Task: estimate the r2SCAN result for the (1 1 0) facet of Ba2LuWO6 [Fm-3m, no. 225] (5.9 Å thick).
Answer: specific surface energy 1.26 J/m2